Compound; Symmetry; Theory; Remark; Energy of mixing from PtAu and NiAu in the R-3m structure [meV/atom]
NiPt3Au4; R-3m; DFT (LDA); doubtful: it includes the strain energy of another functional's geometry; -5.823